First-principles data

crystal	space group	system	functional	remark	result
SiCl₃N(CH₃)₂* → SiCl₂N(CH₃)₂* + Cl* reaction on TiSi(210)	-	-	non-spin-polarized r2SCAN+rVV10//rev-vdW-DF2	the same calculation in rev-vdW-DF2 missed its lab check; these minima needn't be the lowest	forward barrier from the local minimum just before the transition state 0.239 eV; reverse barrier from the local minimum just after the transition state 1.291 eV
the gas-phase abstraction Ta(N(CH3)2)5 + CH3 → Ta(CH3NCH2)(N(CH3)2)4 + CH4	-	-	PBE0-D3(BJ)//ωB97X-D3(BJ)	the same calculation in ωB97M-V missed its lab check on transition metals' reaction enthalpies	reaction enthalpy at 298 K -76.7 kJ/mol
Si-N bond breaking by H₂PO₄⁻(aq) in SiCN modeled as a Si(CH₃)(OH)₂-NHSiH₃ cluster	-	associative pathway, 3 additional explicit waters, etchant concentration 1 mol/L	ωB97M-V/SMD//B3LYP-D4	this method missed its lab check; the change with temperature is unreliable; ωB97M-V's Si-N barriers are far below those from measured etch rates	Gibbs energy barrier at 80 °C (largest rise from the reactants or any minimum reached first) 76.5 kJ/mol; log10 of the Eyring rate per bond in s⁻¹ (80 °C, 1 mol/L of etchant) 1.5; Gibbs energy barrier at 160 °C (largest rise from the reactants or any minimum reached first) 94.5 kJ/mol; log10 of the Eyring rate per bond in s⁻¹ (160 °C, 1 mol/L of etchant) 1.6
HCO adsorbed on Ru(10-15) precovered with 1.2 chd per nm²	-	1.69 nm² cell, chd: 1,3-cyclohexadiene	RPBE//rev-vdW-DF2	the same calculation in rev-vdW-DF2 missed its lab check on clean surfaces	formation energy (against CH4(g), H2O(g) and H2(g)) 1.97 eV
Na/Ta co-doped BaTiO₃ perovskite (2 Na replacing Ba and 2 Ta replacing Ti per 8 f.u.)	-	SG Cm, 1 SQS, stress = 0, pseudocubic a ≤ b ≤ c	DFT-LDA	not checked against measurements; the cell is polar, so this may be a frozen ferroelectric's response; includes local shifts around the defects	ionic polarization from formal charges 17.4 μC/cm²
wurtzite zinc oxide	P6₃mc	Ag_Zn-V_Zn, charge +1, spin 1, about C1 symmetry, nucleus: O with 1 Ag at 1.89 Å and 2 Zn at 1.92 to 1.93 Å, 3.67 Å from the atom with the most spin	DD-PBE0 on HSE06 geometries	the ground state is unsure	isotropic ¹⁷O hyperfine coupling a 0.42 MHz; axial ¹⁷O hyperfine coupling b (A∥ = a + 2b) 6.18 MHz; quadrupole coupling eQVzz/h of ¹⁷O -10.1 MHz; net spin on the atom (in its Voronoi cell) -0.013 electrons
Al₂O₃ layer on the (0001) surface of Al₀.₂₅Ga₀.₇₅N	-	O atom (bonded to 2 Al at 1.84 to 1.87 Å and 1 Ga at 1.85 Å; 3.0 Å from the defect's centre; 0.8 Å into the amorphous Al2O3 from the interface at the Ga face (0001) of Al0.25Ga0.75N) at a Ga dangling bond (backed by three N) with added OH (charge 0; 0.3 Å into the amorphous Al2O3 from the interface at the Ga face (0001) of Al0.25Ga0.75N) in a stack	PBEsol ΔSCF on HSE06 geometries	atoms' shifts narrowly missed their lab check; one small model of the interface; the glass has partly ordered	core-level O 1s binding-energy shift (relative to the mean line inside the amorphous Al2O3 without the defect) -0.27 eV; initial-state part of the O 1s shift (relative to the mean line inside the amorphous Al2O3 without the defect) 0.08 eV; final-state (screening) part of the O 1s shift (relative to the mean line inside the amorphous Al2O3 without the defect) -0.35 eV
α-quartz GeO2	P3121	vacancy of Ge next to interstitial H, charge 0, C1 symmetry, local vibrational mode: the highest of 4, mainly a stretch of O-H	r2SCAN meta-GGA	-	isotope shift of the harmonic wavenumber (D in place of the defect's H) -995.6 cm-1; harmonic H/D wavenumber ratio (D in place of the defect's H) 1.373; isotope shift of the harmonic wavenumber (¹⁸O in place of ¹⁶O at an O 0.97 Å from the defect's H) -11.9 cm-1
tetragonal (P42/nmc) HfO2 with Be on 3.12% of the cation sites and compensating vacancies on 1.56% of the O sites	-	clamped to the polar phase's (111) plane at -2% biaxial strain, in its own lowest orientation, one quasi-random Hf31BeO63 cell	r2SCAN+rVV10	the tetragonal cell is distorted, and is tetragonal only on average	mean Born effective charge of Be 2.05 e; mean Born effective charge of Hf 5.18 e; mean Born effective charge of O -2.58 e
Ge(110) whose top-layer Ge atoms each carry one H	-	etch step Br2(g) → Br (on a further H) + Br (on the site's own Ge and its neighbour Ge), with the surface's Ge-Ge (the named bond) and Ge-Ge and Ge-H parted, which frees HBr (the first reaction of Br2 near the Ge-Ge back bond of (*Ge)(*GeH)GeBr2; once the site has reacted with 1 HBr), cell area 1.36 nm²	transition-state theory on HSE06-D3(BJ)//r2SCAN+rVV10	r2SCAN+rVV10 missed its lab check on barriers; a lower path may exist; another bond may react more easily	log10 of the rate of crossing the barrier in s⁻¹ (from the gas at 1 Torr, per free site, 25 °C) 1.6; log10 of the rate of crossing the barrier in s⁻¹ (from the gas at 1 Torr, per free site, 250 °C) 1.9; log10 of the rate of crossing the barrier in s⁻¹ (from the gas at 1 Torr, per free site, 600 °C) 2.2; log10 of the rate constant of crossing the barrier in s⁻¹ (from the adsorbed state, 25 °C) 4.4; log10 of the rate constant of crossing the barrier in s⁻¹ (from the adsorbed state, 250 °C) 7.9; log10 of the rate constant of crossing the barrier in s⁻¹ (from the adsorbed state, 600 °C) 9.8
CuAl2	I4/mcm	Sb on Cu's site	r2SCAN meta-GGA	-	Bader charge of Sb -1.68 e; magnetic moment of Sb 0 μB; relaxation volume 21.9 Å³; shortest Sb-Cu distance 2.48 Å; shortest Sb-Al distance 2.81 Å
InAl3As4	P-43m	Pb on Al's site, an ordered alloy, with the pure elements as reservoirs	r2SCAN with HSE06 band edges	not checked against measurements	formation energy with Fermi level in mid gap 1.95 eV; most stable charge with Fermi level in mid gap 1 e
adsorbate-free Ta (110) facet	-	Cl atom (in Cl3Ta; bonded to Ta) of reacted TaCl5 (split into Cl3Ta (on Ta) and 2 × Cl (on Ta)), surface coverage 0.81 nm⁻²	r2SCAN ΔSCF on r2SCAN+rVV10 geometries	its lab check passed, but had no case like this; other products may be lower	core-level Cl 2p3/2 binding energy (from the Fermi level, calibrated to one measured line) 198.63 eV
gaseous Ta(OEt)5	-	name: pentaethoxotantalum	binary-encounter-Bethe (BEB) theory on G0W0 levels//ωB97X-D3(BJ)	not checked against measurements	electron-impact ionization rate coefficient (Maxwellian electrons, kT = 2 eV) 8.4e-16 m³/s; electron-impact ionization rate coefficient (Maxwellian electrons, kT = 3 eV) 7.5e-15 m³/s; electron-impact ionization rate coefficient (Maxwellian electrons, kT = 5 eV) 5.2e-14 m³/s; electron-impact ionization rate coefficient (Maxwellian electrons, kT = 10 eV) 2.9e-13 m³/s
wurtzite aluminum nitride	-	Ge_Al-Ge_Al, charge +1, spin 1/2, about Cs symmetry, nucleus: N with 2 Ge at 1.82 to 2.20 Å and 2 Al at 1.87 Å, 2.2 Å from the atom with the most spin	r2SCAN on HSE06 geometries	this charge is never the stable one; in a test radical the isotropic part was over 25% off the all-electron value	isotropic ¹⁴N hyperfine coupling a 120 MHz; axial ¹⁴N hyperfine coupling b (A∥ = a + 2b) 9.82 MHz
O site occupied by Cl in a stack of amorphous ZrO₂ between two TiN(001) contacts with an extra 5.2 O per nm²	-	2.1 angstrom from the electrode's outer atomic plane at interface no. 1, bonding partners 1 Ti and 2 Zr, 8.6×10¹³ per square centimetre	HSE06 hybrid DFT	one site in one model; includes a wider rearrangement of the stack; not checked against measurements	formation energy at the electrode's Fermi level (against Cl2 molecules and O2 molecules) 3.33 eV